Task: estimate the r²SCAN+rVV10 result for monoclinic YInBr<sub>6</sub> in C2.
Answer: hole mass along an axis tilted 8° from [101] 0.98 m0, hole mass along an axis tilted 7° from [10−1] 4.2 m0 and hole effective mass along [010] 6.5 m0

Task: estimate the HSE06 result for Ge3AsTe6 in P21/m.
Answer: theoretical E<sub>gap</sub> with SO coupling 0.00 eV

Q: What does r²SCAN shifted to the HSE06 gap give for SrThF6 in Fm-3m?
A: The absorption threshold for vertical transitions at α = 10 μm⁻¹ is 9.64 eV, the linear absorption coefficient (direct transitions, 589 nm) is 0.00 per μm and the η<sub>max</sub> of an ideal 0.5 μm thick solar cell (direct transitions only) is 0.0 %.

Task: estimate the r2SCAN result for monoclinic Ti<sub>2</sub>CuSi<sub>2</sub> in C2/m.
Answer: density of states at the Fermi level 0.51 per eV per atom